{"formula": "V₈O₇", "sg": "Fm3̄m, No. 225", "xc": "DFT (r2SCAN)", "mean atomic volume [Å^3/atom]": 10.2}
{"formula": "KNbO₂", "sg": "R3̄m, No. 166", "xc": "DFT (r2SCAN)", "mean atomic volume [Å^3/atom]": 12.9}